Au_6 on clean GaN(10-10), adsorption only, no surface reaction by DFT-PBEsol (remark: the same calculation in r2SCAN+rVV10 missed its lab check; a larger cell may hold a lower, longer shape) => energy of the heaped or upright form less the flat-lying form -0.24 eV
HfZrO4 (HZO) (space group Pc), Cu at the Hf position, polar orthorhombic phase, Hf and Zr in alternate (001) planes, charge 0, spin 3/2, about C1 symmetry, nucleus: Zr with 7 O at 2.03 to 2.29 Å, 3.62 Å from the atom with the most spin by PBEsol on HSE06 geometries (remark: a lower, rearranged state exists) => Voronoi atomic spin population ρ 0.007 electrons
the gas-phase reaction WOCl2 → WOCl + Cl by a collision-limit estimate on r2SCAN-D4//PBE0-D3(BJ) with Lindemann falloff (remark: not checked against measurements; a ground state's spin is unsure) => upper bound on the rate constant as log10(k/s⁻¹), 300 °C, 100 Pa N2 -27.8
aqueous conversion of [PbCl(OH)(H2O)2] (seesaw, singlet) to [PbCl(OH)] (bent, singlet), equation balanced using liquid H2O by ωB97M-V/SMD//B3LYP-D4 with no outer waters (remark: not checked against measurements) => standard-state Gibbs free energy change (25 °C) -0.9 kJ/mol
the gas-phase dissociative ionization e⁻ + Et2S2 → CH3CH2SS + C2H5⁺ + 2 e⁻, parent molecule: diethyl disulfide by CCSD(T)//ωB97X-D3(BJ) (remark: not checked against measurements) => thermochemical onset at 0 K 10.57 eV
an adlayer of Cp on Si-terminated CoSi2(111), 1.12 nm² cell by rev-vdW-DF2 (remark: the surface itself rearranges; the thin slab's top layer has slid) => Φ(θ = 3.6 nm⁻²) 4.11 eV, mean net charge per adsorbate from Bader analysis, coverage 3.6 per nm² -1.09 e, Φ(θ = 5.4 nm⁻²) 4.24 eV, mean net charge per adsorbate from Bader analysis, coverage 5.4 per nm² -0.61 e
a-SiO2 (4.1 OH/nm²), reaction Ru(chd)(CO)3 → Ru(chd)(CO)2* + CO (Ru(chd)(CO)3 = tricarbonyl(1,3-cyclohexadiene)ruthenium) at a full inhibitor layer of butylphosphonic acid (bound by BuPO3H2 + OH* → PC4H10O3* + H2O; 3.4 per nm²), 1.45 nm² periodic slab, gas held at 10 Pa by transition-state theory on optB88-vdW//r2SCAN+rVV10 (remark: not checked against measurements; from a constrained structure, not a true saddle; one patch of a glass that a learned potential made; the final products' energy is unknown; the slab has a lower form; with estimated vibrations) => log10 of the net rate per site in s⁻¹ at 150 °C, ignoring competing reactions -38.7, log10 of the net rate per site in s⁻¹ at 250 °C, ignoring competing reactions -31.4, log10 of the net rate per site in s⁻¹ at 350 °C, ignoring competing reactions -26.3
cyclo[C(CCH)CHCHCHCHCH](ads) + O(ads) → cyclo[C(CCH)CCHCHCHCH](ads) + OH(ads) on Mo(110) by harmonic transition-state theory on optB88-vdW//rev-vdW-DF2 (remark: the same calculation in rev-vdW-DF2 missed its lab check on barriers) => log10 of the forward rate constant in s⁻¹ at 200 °C, per site at unit coverages -5.3, log10 of the forward rate constant in s⁻¹ at 300 °C, per site at unit coverages -2.1, log10 of the forward rate constant in s⁻¹ at 400 °C, per site at unit coverages 0.1, log10 kb (s⁻¹ per site, unit coverages) at 300 °C 9.0
In-Ga-Zn oxide (amorphous, 1:3:6 metal atomic ratio), Zn atom (bonded to 4 O at 1.94 to 2.02 Å) (the lower in coupling of 2 such), defect-free, melt-quenched sample 3 by DFT-r2SCAN (remark: such values missed their lab check; a learned potential made the glass) => ⁶⁷Zn quadrupole coupling C_Q (eQV_zz/h) -17.4 MHz, asymmetry parameter η of the electric field gradient tensor 0.54
H-covered Si(001)-2×1, reaction GeH4(g) + H* → GeH3* + H2(g) (exchange with a surface group; the molecule's Ge atom gives one of its own H atoms to the leaving group, and takes the surface's) at a surface Si atom, 2.36 nm² cell by HSE06-D3(BJ)//r2SCAN+rVV10 (remark: not checked against measurements) => adsorption energy before reaction (negative if bound) -0.30 eV, energy change on going from the separated reactants to the separated products -0.41 eV, reaction energy ΔE, separated reactants → adsorbed products (before desorption) -0.46 eV, energy cost of desorbing the gaseous product from the surface 0.05 eV
wurtzite AlN alloyed with In at 8.33% of the cation sites, (0001) film, +1% biaxial strain, Al44In4N48 SQS cell, homogeneous polarization switching via the h-BN-like structure by r2SCAN+rVV10 (remark: not checked against measurements) => transition-state energy for polarization switching, relative to the initial polar state 397.3 meV per formula unit, relative energy of the reversed state (initial state = 0, dopants not redistributed) 0.1 meV per formula unit, c-axis spontaneous polarization, half the polarization change on switching 127.9 μC/cm2
bare, unpassivated (110) NiAl, surface Ni atom (bonded to 6 Al and 4 Ni, and to Ge of the adsorbate; 0.1 Å below the adsorbate-free surface's top heavy atom) beside reacted GeCl4 (split into Cl3Ge (on Al and Ni) and Cl (on Al and Ni)), areal coverage of 1.08 per square nanometer by r2SCAN+rVV10 (remark: other products may be lower) => shortest Ni-Al bond distance 2.43 Å, distance from Ni to its farthest bonded Al neighbor 2.57 Å, smallest bonded Ni–Ni distance 2.76 Å, largest bonded Ni–Ni distance 2.94 Å, surface–adsorbate Ni–Ge bond length 2.22 Å